Sr4Sb2O (space group I4/mmm), on the lattice of Sr4As2O by GGA-PBE => C33 119.8 GPa, C44 21.26 GPa, Voigt-Reuss-Hill Poisson ratio ν_VRH 0.286, longitudinal sound velocity v_l (polycrystalline) 4.523 km s⁻¹, transverse sound velocity v_t of the polycrystalline aggregate 2.475 km s⁻¹, Debye characteristic temperature from elastic data 270.5 K